DFT results

Within vdW-DF3-opt2, Y3Sc3PtSi2 in P-62m is found to have a density of states within about 0.2 eV of the Fermi energy of 1.468 states/eV per atom.

tetragonal CaSc<sub>2</sub>Pt<sub>3</sub> in P4/mmm was studied in optB88-vdW, where its density of states within about 0.2 eV of the Fermi energy equals 0.558 states/eV per atom.